First-principles data

1. BeCdGe₂P₄ (space group I4̄, #82), T = 600 K: DFT-r2SCAN percentage ratio of third-order to harmonic forces under classical thermal sampling 22, percent 4-phonon contribution to τ⁻¹ of heat-carrying phonons 13, percentage of lattice thermal conductivity from wave-like tunnelling 1
2. Nd2AlO3N (space group I4mm), at 600 K: DFT-r2SCAN percentage ratio of third-order to harmonic forces under classical thermal sampling 15, percent 4-phonon contribution to τ⁻¹ of heat-carrying phonons 15, percentage of lattice thermal conductivity from wave-like tunnelling 15
3. ScPSe2S2 (space group P-1), at 600 K: r²SCAN+rVV10 percentage ratio of third-order to harmonic forces under classical thermal sampling 23, percent 4-phonon contribution to τ⁻¹ of heat-carrying phonons 13, percentage of lattice thermal conductivity from wave-like tunnelling 15
4. LiZnPSe₄ (space group I4̄, #82), T = 300 K: r²SCAN+rVV10 percentage ratio of third-order to harmonic forces under classical thermal sampling 19, percent 4-phonon contribution to τ⁻¹ of heat-carrying phonons 15, percentage of lattice thermal conductivity from wave-like tunnelling 3
5. A15 Ta₃Sn, T = 600 K: DFT-r2SCAN percentage ratio of third-order to harmonic forces under classical thermal sampling 19, percent 4-phonon contribution to τ⁻¹ of heat-carrying phonons 20, percentage of lattice thermal conductivity from wave-like tunnelling 9
6. rock-salt TmN, T = 600 K: DFT-r2SCAN percentage ratio of third-order to harmonic forces under classical thermal sampling 16, percent 4-phonon contribution to τ⁻¹ of heat-carrying phonons 21, percentage of lattice thermal conductivity from wave-like tunnelling 2
7. CoFeGe₂O₆ (space group C2/c, #15), T = 600 K: r²SCAN+U percentage ratio of third-order to harmonic forces under classical thermal sampling 22, percent 4-phonon contribution to τ⁻¹ of heat-carrying phonons 9, percentage of lattice thermal conductivity from wave-like tunnelling 16
8. Ba₄YMn₃O₁₂ (space group R3̄m, #166), T = 300 K: r²SCAN+U percentage ratio of third-order to harmonic forces under classical thermal sampling 17, percent 4-phonon contribution to τ⁻¹ of heat-carrying phonons 16, percentage of lattice thermal conductivity from wave-like tunnelling 16
9. InAl₂N₃ (space group Cc, #9), T = 300 K: DFT-r2SCAN percentage ratio of third-order to harmonic forces under classical thermal sampling 14, percent 4-phonon contribution to τ⁻¹ of heat-carrying phonons 2, percentage of lattice thermal conductivity from wave-like tunnelling 0.00
10. Ba2SrF6 (space group Immm), at 300 K: DFT-r2SCAN percentage ratio of third-order to harmonic forces under classical thermal sampling 23, percent 4-phonon contribution to τ⁻¹ of heat-carrying phonons 7, percentage of lattice thermal conductivity from wave-like tunnelling 5
11. LiMnFeO₄ (space group Imma, #74), T = 300 K: r²SCAN+U percentage ratio of third-order to harmonic forces under classical thermal sampling 15, percent 4-phonon contribution to τ⁻¹ of heat-carrying phonons 4, percentage of lattice thermal conductivity from wave-like tunnelling 2
12. SnTa2O6 (space group C2/c), at 300 K: DFT-r2SCAN percentage ratio of third-order to harmonic forces under classical thermal sampling 15, percent 4-phonon contribution to τ⁻¹ of heat-carrying phonons 17, percentage of lattice thermal conductivity from wave-like tunnelling 15
13. MgSnF6 (space group R-3), at 300 K: DFT-r2SCAN percentage ratio of third-order to harmonic forces under classical thermal sampling 19, percent 4-phonon contribution to τ⁻¹ of heat-carrying phonons 12, percentage of lattice thermal conductivity from wave-like tunnelling 5
14. SnGe₂Si (space group I4̄2d, #122), T = 600 K: DFT-r2SCAN percentage ratio of third-order to harmonic forces under classical thermal sampling 21, percent 4-phonon contribution to τ⁻¹ of heat-carrying phonons 18, percentage of lattice thermal conductivity from wave-like tunnelling 1
15. ilmenite-type ZnTiO₃ (space group R3̄, #148), T = 300 K: DFT-r2SCAN percentage ratio of third-order to harmonic forces under classical thermal sampling 15, percent 4-phonon contribution to τ⁻¹ of heat-carrying phonons 13, percentage of lattice thermal conductivity from wave-like tunnelling 9
16. CoCO3 (space group Pnma), at 300 K: r²SCAN+U percentage ratio of third-order to harmonic forces under classical thermal sampling 12, percent 4-phonon contribution to τ⁻¹ of heat-carrying phonons 7, percentage of lattice thermal conductivity from wave-like tunnelling 6
17. K₂AgP (space group Cmcm, #63), T = 300 K: r²SCAN+rVV10 percentage ratio of third-order to harmonic forces under classical thermal sampling 25, percent 4-phonon contribution to τ⁻¹ of heat-carrying phonons 12, percentage of lattice thermal conductivity from wave-like tunnelling 6
18. Ba3SrMg2Si4O14 (space group Cm), at 300 K: DFT-r2SCAN percentage ratio of third-order to harmonic forces under classical thermal sampling 14, percent 4-phonon contribution to τ⁻¹ of heat-carrying phonons 7, percentage of lattice thermal conductivity from wave-like tunnelling 17
19. La2TeS2 (space group P-3m1), at 300 K: r²SCAN+rVV10 percentage ratio of third-order to harmonic forces under classical thermal sampling 19, percent 4-phonon contribution to τ⁻¹ of heat-carrying phonons 9, percentage of lattice thermal conductivity from wave-like tunnelling 1
20. In₈SbAs₇ (space group F4̄3m, #216), T = 600 K: r²SCAN+rVV10 percentage ratio of third-order to harmonic forces under classical thermal sampling 25, percent 4-phonon contribution to τ⁻¹ of heat-carrying phonons 31
21. Mg₂Ga₂Se₄S (space group P3̄m1, #164), T = 600 K: r²SCAN+rVV10 percentage ratio of third-order to harmonic forces under classical thermal sampling 27, percent 4-phonon contribution to τ⁻¹ of heat-carrying phonons 15, percentage of lattice thermal conductivity from wave-like tunnelling 9
22. CsErSiS₄ (space group P2₁2₁2₁, #19), T = 600 K: r²SCAN+rVV10 percentage ratio of third-order to harmonic forces under classical thermal sampling 24, percent 4-phonon contribution to τ⁻¹ of heat-carrying phonons 17, percentage of lattice thermal conductivity from wave-like tunnelling 26
23. BaAl(BO3)F2 (space group P-62c), at 300 K: DFT-r2SCAN percentage ratio of third-order to harmonic forces under classical thermal sampling 14, percent 4-phonon contribution to τ⁻¹ of heat-carrying phonons 13, percentage of lattice thermal conductivity from wave-like tunnelling 7
24. Cu2MnGaTe4 (space group I-42m), at 300 K: r²SCAN+rVV10 percentage ratio of third-order to harmonic forces under classical thermal sampling 23, percent 4-phonon contribution to τ⁻¹ of heat-carrying phonons 20, percentage of lattice thermal conductivity from wave-like tunnelling 2
25. chalcopyrite CdSiSb₂, T = 300 K: r²SCAN+rVV10 percentage ratio of third-order to harmonic forces under classical thermal sampling 19, percent 4-phonon contribution to τ⁻¹ of heat-carrying phonons 20, percentage of lattice thermal conductivity from wave-like tunnelling 2
26. CdSnAsP (space group Cc, #9), T = 300 K: r²SCAN+rVV10 percentage ratio of third-order to harmonic forces under classical thermal sampling 18, percent 4-phonon contribution to τ⁻¹ of heat-carrying phonons 17, percentage of lattice thermal conductivity from wave-like tunnelling 1
27. ScAuGe (space group F4̄3m, #216), T = 300 K: DFT-r2SCAN percentage ratio of third-order to harmonic forces under classical thermal sampling 16, percent 4-phonon contribution to τ⁻¹ of heat-carrying phonons 8, percentage of lattice thermal conductivity from wave-like tunnelling 1
28. MgGa₂Se₂S₂ (space group R3̄m, #166), T = 600 K: r²SCAN+rVV10 percentage ratio of third-order to harmonic forces under classical thermal sampling 25, percent 4-phonon contribution to τ⁻¹ of heat-carrying phonons 14, percentage of lattice thermal conductivity from wave-like tunnelling 3
29. CsCl-type CoSi (space group Pm3̄m, #221), T = 600 K: DFT-r2SCAN (remark: These force constants put the top of the spectrum at 397 cm⁻¹, where frozen waves give 421, so the fit is doubtful) percentage ratio of third-order to harmonic forces under classical thermal sampling 28, percent 4-phonon contribution to τ⁻¹ of heat-carrying phonons 13, percentage of lattice thermal conductivity from wave-like tunnelling 3
30. SrCa3S4 (space group Cmmm), at 300 K: DFT-r2SCAN percentage ratio of third-order to harmonic forces under classical thermal sampling 18, percent 4-phonon contribution to τ⁻¹ of heat-carrying phonons 11, percentage of lattice thermal conductivity from wave-like tunnelling 2
31. VSb₂Se₄ (space group C2/m, #12), T = 300 K: r²SCAN+rVV10 percentage ratio of third-order to harmonic forces under classical thermal sampling 21, percent 4-phonon contribution to τ⁻¹ of heat-carrying phonons 6, percentage of lattice thermal conductivity from wave-like tunnelling 6
32. Mg₃MoN₄ (space group C2/m, #12), T = 300 K: DFT-r2SCAN percentage ratio of third-order to harmonic forces under classical thermal sampling 14, percent 4-phonon contribution to τ⁻¹ of heat-carrying phonons 4, percentage of lattice thermal conductivity from wave-like tunnelling 2